crystal	symmetry	case	functional	result
potassium niobium oxide	Pm, monoclinic	Zr substituting for K, site fraction 1/6	HSE06	calculated largest gap near E$_F$ 3.311 eV; calculated highest occupied to lowest unoccupied eigenvalue gap 0.000 eV
orthorhombic calcium zirconium oxide	-	Au substituting for Zr, site fraction 1/8	HSE06	calculated largest gap near E$_F$ 1.465 eV; calculated highest occupied to lowest unoccupied eigenvalue gap 1.253 eV; net spin magnetization integrated over the cell 1 μB; highest spin moment of any atom 0.405 μB
Y2Sc3InN6	Pmm2	neutral Sc-on-Y antisite (site 2 of 2), 24-atom cell	HSE06	calculated largest gap near E$_F$ 1.511 eV; calculated highest occupied to lowest unoccupied eigenvalue gap 1.511 eV
CsAgSnCl6	P312	neutral Cu interstitial, 27-atom cell	PBEsol	calculated largest gap near E$_F$ 1.503 eV; calculated highest occupied to lowest unoccupied eigenvalue gap 0.199 eV